Computed values

RhZrGe (Pnma, #62), (010) surface, film thickness 8.0 Å / OFR2 / average DOS within approximately ±0.2 eV of the Fermi level 0.640 states/eV per atom